Q: What does r2SCAN+rVV10 give for the (0001) surface of Hf8Tl2C7 in R-3m?
A: The E$_{vac}$ − E$_F$ is 4.50 eV.

Task: estimate the r²SCAN result for the (310) face of ScTi$_5$N$_4$ in C2/m.
Answer: E$_{vac}$ − E$_F$ 3.17 eV